| Formula | Symmetry | Functional | Density of states at the Fermi level [per eV per atom] |
|---|---|---|---|
| La2Ni3AuGe4 | P-4m2 | DFT-r2SCAN | 0.51 |
| CmCu2P2 | P-3m1 | DFT-r2SCAN | 0.48 |
| Mn2Pd4GaSn | R-3m | DFT-r2SCAN | 0.34 |
| Sr3Cu4As4 | P-3m1 | DFT-r2SCAN | 0.42 |